Calculated properties

DFT-r2SCAN predicts that a neutral sodium-site vacancy (site 1 of 2) in Na$_2$MnZrSe$_4$ [P2/m, monoclinic] (pure-element reservoirs, 32-atom supercell) (remark: not the ground state) has a defect formation energy of 2.2 eV.
DFT-r2SCAN gives a neutral F interstitial in LiYB4H16 [P-42m] (44-atom cell, from the pure elements) (remark: doubtful: it includes the strain energy of another functional's geometry) a defect formation energy of -0.6 eV.
DFT (LDA) predicts that a neutral H interstitial in Y2GaSi2 [P4/mbm] (30-atom cell, from the pure elements) (remark: doubtful: it includes the strain energy of another functional's geometry) has a defect formation energy of -0.1 eV.
PET-OMAD-S (machine-learned potential) gives a neutral selenium-site vacancy (site 1 of 7) in TaW$_3$SSe$_7$ [Pm, monoclinic] (pure-element reservoirs, 24-atom supercell) (remark: doubtful: it includes the strain energy of another functional's geometry) a defect formation energy of 3.4 eV.
DFT (LDA) predicts that a neutral Sr-on-Bi antisite (site 2 of 2) in Sr3BiO6 [R-3] (40-atom cell, from the pure elements) (remark: doubtful: it includes the strain energy of another functional's geometry) has a defect formation energy of 1.5 eV.
r2SCAN+D3(BJ) predicts that a neutral Se vacancy (site 1 of 4) in MoVS2Se2 [Pm] (24-atom cell, from the pure elements) has a defect formation energy of 2.2 eV.
DFT (LDA) gives a neutral oxygen-site vacancy (site 1 of 8) in Mg$_3$Ga$_2$GeO$_8$ [Cm, monoclinic] (pure-element reservoirs, 28-atom supercell) (remark: doubtful: it includes the strain energy of another functional's geometry) a defect formation energy of 4.9 eV.
DFT (LDA) gives a neutral yttrium-site vacancy in YPt$_5$As [P4/mmm, tetragonal] (pure-element reservoirs, 28-atom supercell) a defect formation energy of 5.7 eV.
DFT-HSE06 gives a neutral scandium-on-aluminum antisite defect in Sc$_2$Pt$_3$Al [R$\bar{3}$m, rhombohedral] (pure-element reservoirs, 24-atom supercell) (remark: doubtful: it includes the strain energy of another functional's geometry) a defect formation energy of 0.8 eV.
DFT-r2SCAN predicts that a neutral titanium-on-aluminum antisite defect in Ti$_2$AlC [R$\bar{3}$m, rhombohedral] (pure-element reservoirs, 28-atom supercell) has a defect formation energy of 1.1 eV.
DFT-HSE06 predicts that a neutral tungsten-on-tellurium antisite defect (site 3 of 4) in Nb$_2$WSe$_2$Te$_4$ [P3m1, trigonal] (pure-element reservoirs, 36-atom supercell) (remark: doubtful: it includes the strain energy of another functional's geometry) has a defect formation energy of 3.5 eV.
DFT-r2SCAN predicts that a neutral germanium-on-gallium antisite defect (site 3 of 3) in Sr$_2$Zn$_3$Ga$_4$Ge [P$\bar{4}$m2, tetragonal] (pure-element reservoirs, 30-atom supercell) has a defect formation energy of 0.2 eV.